Within r2SCAN, PtRh₆Ni₈ (P1̄) is found to have a Bader volume averaged over Ni sites of 10.6 Å^3, a Bader volume averaged over Rh sites of 14.3 Å^3 and a Bader volume averaged over Pt sites of 16.1 Å^3.
MoAl5 (R-3c) was studied in r2SCAN, where its Bader volume averaged over Mo sites equals 25.1 Å^3 and its Bader volume averaged over Al sites equals 13.2 Å^3.
YIrAl11 (C2/m) was studied in r2SCAN, where its Bader volume averaged over Y sites equals 16.5 Å^3, its Bader volume averaged over Ir sites equals 39.0 Å^3 and its Bader volume averaged over Al sites equals 14.6 Å^3.
In₂Mg₅Sr (Immm) was studied in r2SCAN, where its Bader volume averaged over Sr sites equals 23.3 Å^3, its Bader volume averaged over Mg sites equals 14.1 Å^3 and its Bader volume averaged over In sites equals 59.8 Å^3.
Within r2SCAN, Ga₄Au₃PdLa₂ (P4̄m2) is found to have a Bader volume averaged over La sites of 22.3 Å^3, a Bader volume averaged over Pd sites of 21.2 Å^3, a Bader volume averaged over Au sites of 25.5 Å^3 and a Bader volume averaged over Ga sites of 15.7 Å^3.
IrMgCaGe₂ (I4̄m2) was studied in r2SCAN, where its Bader volume averaged over Ca sites equals 13.8 Å^3, its Bader volume averaged over Mg sites equals 5.5 Å^3, its Bader volume averaged over Ir sites equals 27.5 Å^3 and its Bader volume averaged over Ge sites equals 23.9 Å^3.
Mg2Au4GaSn (R-3m) was studied in r2SCAN, where its Bader volume averaged over Mg sites equals 5.8 Å^3, its Bader volume averaged over Au sites equals 25.1 Å^3, its Bader volume averaged over Ga sites equals 13.8 Å^3 and its Bader volume averaged over Sn sites equals 20.4 Å^3.
Within r2SCAN, MgPtZn2 (Pnma) is found to have a Bader volume averaged over Mg sites of 6.7 Å^3, a Bader volume averaged over Pt sites of 28.3 Å^3 and a Bader volume averaged over Zn sites of 16.2 Å^3.
Within r2SCAN, AlAu₄Sc₂La (R3̄m) is found to have a Bader volume averaged over La sites of 23.2 Å^3, a Bader volume averaged over Sc sites of 11.1 Å^3, a Bader volume averaged over Au sites of 28.4 Å^3 and a Bader volume averaged over Al sites of 10.4 Å^3.
KBS₄O₁₄ (Cc) was studied in r2SCAN, where its Bader volume averaged over K sites equals 20.4 Å^3, its Bader volume averaged over B sites equals 1.2 Å^3, its Bader volume averaged over S sites equals 3.9 Å^3 and its Bader volume averaged over O sites equals 17.1 Å^3.
BiY₆S₄ (Cmcm) was studied in r2SCAN, where its Bader volume averaged over Y sites equals 17.4 Å^3, its Bader volume averaged over Bi sites equals 44.2 Å^3 and its Bader volume averaged over S sites equals 27.3 Å^3.
Zn₂Nb₃Ti₂ (C2/m) was studied in r2SCAN, where its Bader volume averaged over Ti sites equals 12.6 Å^3, its Bader volume averaged over Nb sites equals 18.8 Å^3 and its Bader volume averaged over Zn sites equals 17.5 Å^3.
CrMo₅W₆ (P1̄) was studied in r2SCAN, where its Bader volume averaged over W sites equals 16.4 Å^3, its Bader volume averaged over Mo sites equals 15.1 Å^3 and its Bader volume averaged over Cr sites equals 11.5 Å^3.
Within r2SCAN, RuNiMg₄La₂ (Amm2) is found to have a Bader volume averaged over La sites of 26.6 Å^3, a Bader volume averaged over Mg sites of 12.6 Å^3, a Bader volume averaged over Ni sites of 35.4 Å^3 and a Bader volume averaged over Ru sites of 42.5 Å^3.
Within r2SCAN, SrZrV2O8 (P-3m1) is found to have a Bader volume averaged over Sr sites of 17.8 Å^3, a Bader volume averaged over Zr sites of 10.2 Å^3, a Bader volume averaged over V sites of 7.6 Å^3 and a Bader volume averaged over O sites of 17.5 Å^3.
Sn₄InS₅ (I4/m) was studied in r2SCAN, where its Bader volume averaged over In sites equals 20.1 Å^3, its Bader volume averaged over Sn sites equals 22.3 Å^3 and its Bader volume averaged over S sites equals 26.5 Å^3.
Within r2SCAN+rVV10, IrTa₂Se₆ (C2/m) is found to have a Bader volume averaged over Ir sites of 16.9 Å^3, a Bader volume averaged over Ta sites of 13.1 Å^3 and a Bader volume averaged over Se sites of 26.3 Å^3.
Within r2SCAN+rVV10, C₁₀H₈CuN₂O₆PV (P1̄) is found to have a Bader volume averaged over O sites of 16.6 Å^3.
IrNi₃ (Pnma) was studied in r2SCAN, where its Bader volume averaged over Ni sites equals 10.4 Å^3 and its Bader volume averaged over Ir sites equals 15.6 Å^3.
Np₃LiNa₂Se₆ (C2/m) was studied in r2SCAN+rVV10, where its Bader volume averaged over Na sites equals 9.3 Å^3, its Bader volume averaged over Li sites equals 4.4 Å^3, its Bader volume averaged over Np sites equals 21.9 Å^3 and its Bader volume averaged over Se sites equals 36.9 Å^3.
Within r2SCAN+U, Sr2MnNbO6 (C2/c) is found to have a Bader volume averaged over Sr sites of 15.8 Å^3, a Bader volume averaged over Mn sites of 7.7 Å^3, a Bader volume averaged over Nb sites of 8.7 Å^3 and a Bader volume averaged over O sites of 12.9 Å^3.
Within r2SCAN+rVV10, CaSeO₄·2H₂O (C2/c) is found to have a Bader volume averaged over Ca sites of 11.6 Å^3, a Bader volume averaged over H sites of 1.8 Å^3, a Bader volume averaged over Se sites of 8.1 Å^3 and a Bader volume averaged over O sites of 16.9 Å^3.
IrSn3S (C2/c) was studied in r2SCAN, where its Bader volume averaged over Ir sites equals 24.9 Å^3, its Bader volume averaged over Sn sites equals 22.4 Å^3 and its Bader volume averaged over S sites equals 27.0 Å^3.
CaAg2F8 (P4/mcc) was studied in r2SCAN, where its Bader volume averaged over Ag sites equals 14.2 Å^3, its Bader volume averaged over Ca sites equals 11.3 Å^3 and its Bader volume averaged over F sites equals 14.8 Å^3.